Computed values

PtAgMo (I4mm, No. 107) / PBEsol / bulk modulus K: 210 GPa
2H delafossite silver aluminate / r²SCAN / bulk modulus K: 176 GPa